bixbyite indium oxide (Ia-3), complex of Mg replacing In and Zr replacing In (Mg<sub>In</sub>–Zr<sub>In</sub>), charge +1, spin 1/2, on the In site with 6 O at a mean 2.18 Å and the In site with 6 O at a mean 2.19 Å, about C1 symmetry, nucleus: In with 6 O at 2.12 to 2.32 Å, 4.82 Å from the atom with the most spin
functional: HSE06 hybrid DFT
remark: the isotropic part lacks core polarization
¹¹⁵In isotropic hyperfine constant: -55.5 MHz
axial hyperfine parameter b for indium-115 (with A∥ = a + 2b): 1.42 MHz